Computed values

According to SevenNet-0 (machine-learned potential), the (110) NiW surface [#123] (film thickness 5.6 Å) has a γ_surf of 3.34 J/m^2.

At the PET-OMat-S (machine-learned potential) level, the (11-20) FeNiAs4 surface [#166] (film thickness 4.1 Å) shows a γ_surf of 0.50 J/m^2.

At the r²SCAN level, the (001) Nb2CN surface [#59] (film thickness 12.5 Å) (remark: doubtful: it includes the strain energy of another functional's geometry) shows a γ_surf of 1.93 J/m^2.

At the revTPSS level, the (100) surface of HfSiSe [P4/nmm] (3.6 Å film) (remark: doubtful: it includes the strain energy of another functional's geometry) shows a γ_surf of 1.16 J/m^2.

At the SCAN level, the (110) SrB6 surface [#221] (film thickness 14.8 Å) (remark: doubtful: it includes the strain energy of another functional's geometry) shows a γ_surf of 3.09 J/m^2.

At the MS2 level, the (100) OsRuAl4 surface [#12] (film thickness 12.5 Å) (remark: doubtful: it includes the strain energy of another functional's geometry) shows a γ_surf of 2.07 J/m^2.

According to MEAM (force field), the (110) Fe2CoNi surface [#123] (film thickness 8.1 Å) has a γ_surf of 2.02 J/m^2.

According to GGA-PBEsol, the (010) surface of WMn [Cmm2] (4.2 Å film) has a γ_surf of 3.18 J/m^2.

According to GGA-PBE, the (010) In2AuSb3 surface [#44] (film thickness 20.9 Å) (remark: doubtful: it includes the strain energy of another functional's geometry) has a γ_surf of 0.36 J/m^2.

At the MACE-MPA-0 (machine-learned potential) level, the (001) Ni3Bi4 surface [#12] (film thickness 5.4 Å) shows a γ_surf of 0.24 J/m^2.

At the PW91 level, the (101) Hf2N2O surface [#139] (film thickness 11.2 Å) (remark: doubtful: it includes the strain energy of another functional's geometry) shows a γ_surf of 1.04 J/m^2.

At the GGA-PBE level, the (110) TiNbSi4 surface [#22] (film thickness 4.2 Å) shows a γ_surf of 1.90 J/m^2.

At the GGA-PBEsol level, the (10-10) SiC surface [#194] (film thickness 12.4 Å) shows a γ_surf of 3.33 J/m^2. Experiment gives SiC (phase not stated) a mean surface energy of 2.8 J/m² (ceramic).

According to PET-OMAD-S (machine-learned potential), the (11-20) surface of MgSnN2 [R3m] (5.1 Å film) has a γ_surf of 1.48 J/m^2.

At the DFT-LDA level, the (100) surface of IrPtGe2 [Pmn21] (7.3 Å film) shows a γ_surf of 1.89 J/m^2.

According to r²SCAN, the (100) Ni2TlS2 surface [#139] (film thickness 7.4 Å) (remark: doubtful: it includes the strain energy of another functional's geometry) has a γ_surf of 0.44 J/m^2.

According to PET-OMat-S (machine-learned potential), the (10-10) GaSn surface [#194] (film thickness 3.8 Å) has a γ_surf of 0.49 J/m^2.

At the GGA-PBE level, the (001) ordered Sn0.5Ge0.5O2 surface [#13] (film thickness 5.1 Å) shows a γ_surf of 0.87 J/m^2.

At the DFT-LDA level, the (010) ordered NbAs0.5P0.5 surface [#44] (film thickness 5.2 Å) (remark: doubtful: it includes the strain energy of another functional's geometry) shows a γ_surf of 2.87 J/m^2.

According to GGA-PBEsol, the (001) surface of β-SbO2 [C2/c] (11.7 Å film) (remark: doubtful: the cells may differ in a second way, such as a distortion that only some of them made, so their differences needn't come from the stated change) has a γ_surf of 1.55 J/m^2.

At the GGA-PBE level, the (100) facet of cassiterite (SnO2) (film thickness 4.8 Å) shows a γ_surf of 1.07 J/m^2.

At the MACE-MPA-0 (machine-learned potential) level, the (110) FeNiB surface [#69] (film thickness 7.1 Å) shows a γ_surf of 2.61 J/m^2.

According to DFT-LDA, the (11-20) ordered GaP0.5As0.5 surface [#156] (film thickness 3.9 Å) has a γ_surf of 0.68 J/m^2.

At the CHGNet 0.3.0 (machine-learned potential) level, the (010) CrVP2 surface [#44] (film thickness 6.3 Å) shows a γ_surf of 1.58 J/m^2.